Calculations on monoclinic WNbMo2 [No. 10] with PBEsol yield a lowest optical phonon at the zone centre (negative if imaginary) of 159.1 cm⁻¹, an electron-phonon coupling constant λ of 0.237 and an electrons' mean free path at 300 K of 20.73 nm.
Calculations on cubic ordered GaSb0.25P0.75 [No. 215] with PBE yield a volume of 23 Å³/atom.